half-Heusler TiPtGe in F-43m by r²SCAN → ΔH<sub>f</sub> -0.98 eV atom⁻¹